First-principles data

At the PBEsol level, the (110) facet of VMn2As (space group Fm-3m) (16.0 Å thick film) (remark: doubtful) shows a near-Fermi-level density of states (DOS, window half-width ≈ 0.2 eV) of 0.609 states/eV per atom, a spin polarization near the Fermi level of -29.76 % and a largest single-site spin moment (m_max) of 1.445 μB.
According to r2SCAN+SOC, Y4Hf3 (space group I4/mmm) has a near-Fermi-level density of states (DOS, window half-width ≈ 0.4 eV) of 1.391 states/eV per atom.
At the HSE06 level, the (010) facet of Cu2HgSiS3Se (space group Cm) (15.5 Å thick film) shows a calculated VBM–CBM gap of 1.81 eV.
At the LDA level, a neutral tellurium monovacancy in Cs2TeCl4I2 (space group I4/mmm) (vs. pure elements, 36 atoms/cell) (remark: doubtful: it includes the strain energy of another functional's geometry) shows a formation energy E_f of 4.79 eV.
At the PBEsol level, a (111) film of Cu3Sn (about 9 Å thick, with Al for the outermost Sn) shows a calculated VBM–CBM gap of 0.00 eV.
At the r2SCAN+rVV10 level, Mg4RhAg3 (space group P4/mmm) shows a near-Fermi-level density of states (DOS, window half-width ≈ 0.4 eV) of 0.281 states/eV per atom.
According to r²SCAN, a potassium-on-strontium substitution in cubic perovskite strontium ferrate(IV) (1 in every 8 substituted) has a ΔE_sub of 4.37 eV.
At the WC level, a (101) film of BaRu2As2 (about 8 Å thick (on the ordered crystal's own axes)) shows a work function φ of 4.22 eV.
According to HSE06, neutral antisite tin on the iron sublattice in Sc2FeSiSn (space group C2/m) (30 atoms per supercell) has a near-Fermi-level density of states (DOS, window half-width ≈ 0.4 eV) of 0.406 states/eV per atom.
At the PBEsol level, a neutral N vacancy (site 3 of 7) in InGa7N7As (space group Pm) (32-atom cell, from the pure elements) shows a formation energy E_f of 1.53 eV.
According to HSE06, Ta7Mo (space group P2/m) has a near-Fermi-level density of states (DOS, window half-width ≈ 0.4 eV) of 0.938 states/eV per atom.
At the PBEsol level, the (101) surface of BaRuPF (space group P4/nmm) (11.2 Å film) shows a surface energy σ of 1.04 J/m².
At the HSE06 level, Sb substituting for N (site 1 of 6) in Sc4InAlN6 (space group Pmm2) (1 in 24) shows an a-axis lattice constant of 3.305 angstrom, a b of 4.474 angstrom, a unit-cell edge length c of 9.762 angstrom, a mean dopant–neighbour distance over the 6 closest atoms of 2.651 angstrom and a relative change in mean atomic volume of 8.995 %.
According to vdW-DF-cx, neutral antisite scandium on the lanthanum sublattice in Mg6LaSc (space group P4/mmm) (vs. pure elements, 32 atoms/cell) (remark: doubtful: it includes the strain energy of another functional's geometry) has a formation energy E_f of 0.42 eV.
At the r²SCAN level, the (100) facet of Ir3Zn7 (space group C2/m) (13.3 Å thick film) shows a surface energy σ of 1.83 J/m².
At the LAK level, HfTaNb (space group P4/nmm) shows a near-Fermi-level density of states (DOS, window half-width ≈ 0.4 eV) of 1.321 states/eV per atom.
At the r2SCAN+SOC level, the (010) surface of Zr3NbN3 (space group Cmcm) (9.0 Å film) shows a surface energy σ of 1.61 J/m².
At the r2SCAN+rVV10 level, a neutral Si-on-Ni antisite in SrNi2Si2N (space group I4/mmm) (30-atom cell) shows a near-Fermi-level density of states (DOS, window half-width ≈ 0.4 eV) of 0.328 states/eV per atom.
At the optB88-vdW level, a (010) thin film of ScZrZn2 (approx. thickness: 14 Å, orientation: {110} (parent cubic basis)) shows a near-Fermi-level density of states (DOS, window half-width ≈ 0.2 eV) of 0.920 states/eV per atom.
At the r2SCAN+rVV10 level, Ni2As (space group Fm-3m) shows a near-Fermi-level density of states (DOS, window half-width ≈ 0.2 eV) of 0.845 states/eV per atom and a mean carrier speed at the Fermi energy of 4.459 10⁵ m/s.
At the vdW-DF-cx level, ordered RbNaCdTe0.5Se1.5 (space group Pm) shows a heat of formation of -1.00 eV per atom.
At the r²SCAN level, beta-molybdenum disilicide shows an a-axis lattice constant of 4.584 angstrom and a unit-cell edge length c of 6.578 angstrom. Measurements on MoSi2 (P6222) find a = 4.59, c = 6.55 Å (β, hexagonal).
According to r2SCAN+SOC, the (110) facet of Ta2Pd (space group Fmmm) (13.8 Å thick film) has a near-Fermi-level density of states (DOS, window half-width ≈ 0.2 eV) of 0.779 states/eV per atom.
At the PBEsol level, a lead-on-aluminum substitution (14-fold site) in LaCr4Al8 (space group C2/m) (1 in every 16 substituted) shows a ΔE_sub of 1.15 eV.